Compound; Method; Remark; Result
1L-ZrSe2/1L-SnS2; HSE06 with r2SCAN's spin-orbit shift; -; "computed lower sheet's gap 2.457 eV; computed upper sheet's gap 1.075 eV"
film of AuAl2 on Ge (110); r2SCAN with HSE06 band edges; this method failed its lab check; "electron barrier 0.67 eV; hole barrier -0.02 eV"